DFT results

Mo in Im-3m, No. 229, ordered alloy with rhenium at a site fraction x = 1/16 on the molybdenum sublattice, uncharged Mo15Re ordered cell, symmetry Pm-3m, pulled along [100] under uniaxial stress; DFT (r2SCAN); spacing of the Mo-Mo neighbours stretched most by the load at 0% strain in tension: 3.148 Å; spacing of the Mo-Mo neighbours stretched most by the load at 1% strain in tension: 3.180 Å; spacing of the Mo-Mo neighbours stretched most by the load at 2.5% strain in tension: 3.229 Å; spacing of the Mo-Mo neighbours stretched most by the load at 5% strain in tension: 3.310 Å; spacing of the Mo-Mo neighbours stretched most by the load at 7.5% strain in tension: 3.393 Å; spacing of the Mo-Mo neighbours stretched most by the load at 10% strain in tension: 3.476 Å